Computed values

## splitting of surface-bound AlH(N(CH3)3) into surface-bound AlH and N(CH3)3 fragments on the (111) face of rhodium
RPBE//rev-vdW-DF2 results
Ea from the adsorbed reactant: 1.09 eV

## Ga-doped tetragonal (P42/nmc) Hf0.5Zr0.5O2 with Ga on 6.25% of cation sites and compensating vacancies on 1.56% of O sites, clamped to the polar phase's (111) plane at 0% biaxial strain, in its own lowest orientation, one quasi-random Hf15Zr15Ga2O63 cell
DFT-PBEsol results
remark: not checked against measurements; the tetragonal cell is distorted, and is tetragonal only on average
mean optical dielectric constant: 5.28

## EI fragmentation BH2(CO) + e⁻ → [CO]⁺ + BH2 + 2e⁻ (gas phase)
CCSD(T)//ωB97X-D3(BJ) results
remark: not checked against measurements
thermochemical onset at 0 K: 16.09 eV

## gas-phase reaction TeClI → TeCl + I
a collision-limit estimate on ωB97M-V//PBE0-D3(BJ) results
remark: not checked against measurements; spin-orbit coupling is treated only roughly
upper bound on log10(k∞/s⁻¹) at 200 °C: -0.3
upper bound on log10(k∞/s⁻¹) at 300 °C: 2.4
upper bound on log10(k∞/s⁻¹) at 400 °C: 4.3

## anatase (titanium(IV) oxide), copper replacing titanium, charge +1, spin 2, about Cs symmetry, nucleus: O with 1 Cu at 2.04 Å and 2 Ti at 2.08 to 2.15 Å, 2.04 Å from the atom with the most spin
r2SCAN on HSE06 geometries results
remark: a lower, rearranged state exists
¹⁷O quadrupole coupling constant: -11.5 MHz
Voronoi spin population of the atom: 0.943 electrons

## Hf0.5Zr0.5O2:Gd,Ti (antipolar Pbca, Gd = 12.5% of cations, Ti = 6.25% of cations, compensating V_O = 3.12% of O sites), stress-free, one quasi-random Hf13Zr13Gd4Ti2O62 cell
r2SCAN+rVV10 results
remark: not checked against measurements
shortest pseudocubic lattice parameter: 5.060 Å
median of the three pseudocubic lattice parameters: 5.121 Å
longest pseudocubic lattice parameter: 5.254 Å

## non-crystalline Ga2O3, Ga atom (neighbours O at 1.88, 1.90, 1.95 and 2.08 Å; H at 1.59 Å; nearest metal Ga at 2.94 Å; 1.59 Å from the defect) at an O vacancy holding one H (charge 0; as H on metal; the missing O was bonded to 3 Ga; nearest metals Ga at 1.7 Å, Ga at 1.9 Å, Ga at 2.1 Å, Ga at 2.8 Å and Ga at 3.1 Å)
LAK on r2SCAN geometries results
remark: not checked against measurements; a learned potential made the glass; the isotropic part lacks core polarization; this form is never the stable one in HSE06
Fermi contact term of the ⁶⁹Ga nucleus: 148 MHz
smallest-magnitude principal component of the ⁶⁹Ga HFC tensor: 142 MHz
⁶⁹Ga hyperfine principal value (intermediate in magnitude): 142 MHz
largest-magnitude principal value of the ⁶⁹Ga hyperfine tensor: 159 MHz

## isomerization of the cyclic adsorbate cyclo[CCCH(O)CHCHCH]* to ring-opened CCHCHCHCH(C)O* on Ru(10-11)
RPBE//rev-vdW-DF2 results
remark: not checked against measurements
ΔrE for separately adsorbed species: -0.33 eV

## a-Al2O3 with OH coverage of 7.2 nm⁻², C atom (in C3H7Cl2Si; bonded to 2 H, C and Si) of reacted Si(nPr)Cl3 (split into C3H7Cl2Si (on O) and Cl (with no bond to the surface)), coverage 0.90 per nm²
r2SCAN ΔSCF on r2SCAN+rVV10 geometries results
remark: not checked against measurements; one small patch, and a learned potential made the glass; the surface is metastable, as it has a lower form; other products may be lower
core-level C 1s binding-energy shift (relative to C bonded to 2 H, C and Si in gaseous Si(nPr)Cl3): -0.97 eV
initial-state part of the C 1s shift (relative to C bonded to 2 H, C and Si in gaseous Si(nPr)Cl3): -0.31 eV
final-state (screening) part of the C 1s shift (relative to C bonded to 2 H, C and Si in gaseous Si(nPr)Cl3): -0.66 eV

## reactant complex of the gas-phase reaction MoO2Br2 + Si(NH2)4 → MoO2(NHSi(NH2)3)Br + HBr, singlet; second reactant: a molecular model of an amino group; surface modeled: silicon nitride
ωB97X-D3(BJ) results
entropy minus the summed entropies of the isolated reactants, all at 1 bar and 298 K: -186.5 J/(mol K)
length of the additional Mo-N bond between the two reactants: 2.39 Å
MBO(Mo–N) for the additional bond between reactants 1 and 2: 0.34
Hirshfeld group charge Q of the atoms originating from the first reactant: -0.29 e

## monoclinic AuAl (space group P21/m), r2SCAN structure, axes b < a < c
DFT-PBEsol results
average carrier speed at the Fermi level: 11.3 ×10⁵ m/s

## Zr in place of one Al atom 2.8 Å below the Al-terminated RuAl(100) surface
BEEF-vdW on rescaled rev-vdW-DF2 geometries results
remark: the same calculation in rev-vdW-DF2 missed its lab check on pure metals
substitutional formation energy E_form (Zr supplied by solid zirconium, Al removed to solid aluminum): 0.06 eV
solute segregation energy (zero at the corresponding site 5.8 Å deep, negative where this site is more stable): 0.12 eV

## gas-phase ligand exchange between B(CH3)3 and Si2H6 to form BH(CH3)2 and CH3SiH2SiH3
ωB97M-V//ωB97X-D3(BJ) results
Eckart tunneling correction factor for the highest transition state at 100 °C: 1
Eckart tunneling correction factor for the highest transition state at 200 °C: 1
Eckart tunneling correction factor for the highest transition state at 300 °C: 1
Eckart tunneling correction factor for the highest transition state at 400 °C: 1

## amorphous InGaZnO4 of low density (5.53 g/cm³), O atom (bonded to 1 In and 2 Ga; 2.97 Å from the defect) at an O vacancy holding one H (charge +1; as H on metal; the missing O was bonded to 1 In and 2 Ga; nearest metals Ga at 1.7 Å, In at 2.2 Å, Ga at 2.5 Å, Zn at 3.0 Å and Ga at 3.5 Å)
DFT-r2SCAN results
remark: such values missed their lab check; a learned potential made the glass
¹⁷O quadrupolar coupling constant C_Q: 3.80 MHz
EFG tensor asymmetry: 0.65

## dication [Ga(C2H7NO)(OH)(H2O)3]²⁺ in water, octahedral, singlet, ligand bound by 1 alcohol OH and 1 amine N, protonated at coordinated alcohol O; ligand, in any protonation state: ethanolamine
B3LYP-D4/C-PCM with no outer waters results
d(Ga–N_amine): 2.043 Å
bond length from Ga to the ligand's alcohol OH: 2.090 Å
d(Ga–OH): 1.851 Å
shortest Ga–OH2 bond length: 2.063 Å
longest Ga–O(H2O) bond: 2.074 Å

## c-boron monophosphide, antimony replacing boron, charge +2, no free-carrier scattering, 1e20 defects/cm³
PBEsol (partly with r2SCAN force constants) + T-matrix and Boltzmann transport results
remark: the same calculation in r2SCAN missed its lab check on dopants that give free carriers; from a small supercell, whose images affect the defect strongly
average phonon-defect scattering rate at 1.5 THz: 0.72 ns⁻¹
average phonon-defect scattering rate at 2 THz: 3.2 ns⁻¹
average phonon-defect scattering rate at 3 THz: 93 ns⁻¹
average phonon-defect scattering rate at 4 THz: 360 ns⁻¹
average phonon-defect scattering rate at 6 THz: 64 ns⁻¹
average phonon-defect scattering rate at 8 THz: 110 ns⁻¹